| compound | case | theory | remark | result |
|---|---|---|---|---|
| (101) surface of α-cristobalite SiO2 with a single-silanol density of 4.9 nm⁻² | etch step (*O)SiF3 + COF2(g) → *OCOF + SiF4(g) (COF2 breaking the last Si-O back bond; once the site has reacted with 2 HF), A_cell = 1.63 nm² | rev-vdW-DF2//r2SCAN+rVV10 | r2SCAN+rVV10 missed its lab check on barriers | activation barrier (from the adsorbed state) 2.29 eV; transition-state energy (relative to the separated reactants) 1.98 eV; reverse barrier (from the adsorbed products) 2.46 eV; overall barrier (largest rise from any state to a later one, desorption included) 2.29 eV |
| Cl-covered Si(111) | reaction H2(g) + Cl* → H* + HCl(g) (exchange with a surface group; the two bonds swap partners) at a surface Si atom, 1.15 nm² cell | RPBE//r2SCAN+rVV10 | not checked against measurements; a higher saddle may lie on the way | activation barrier (from the adsorbed state) 2.41 eV; transition-state energy (relative to the separated reactants) 2.41 eV; reverse barrier (from the adsorbed products) 1.97 eV |